First-principles data

Compound; Space group; Theory; Result
Fe3V(PO4)6; R3, #146; HSE06; theoretical band-gap energy 0.00 eV
Mg2TiPd3; Cmmm, #65; r²SCAN; "Fermi-level DOS projected onto Ti 3d orbitals (per eV per Ti atom) 1.50; Fermi-level DOS projected onto Pd 4d orbitals (per eV per Pd atom) 0.25"